{"compound": "wurtzite AlN", "space_group": "P63mc", "system": "Li on Al's site next to a vacancy of N, charge +2, spin 1/2, about Cs symmetry, nucleus: Al with 4 N at 1.86 to 1.90 Å, 1.9 Å from the atom with the most spin, mean of 2 alike", "method": "r2SCAN on HSE06 geometries", "quadrupole coupling constant CQ(²⁷Al) [MHz]": 4.87, "atomic spin population (Voronoi partitioning) [electrons]": -0.005}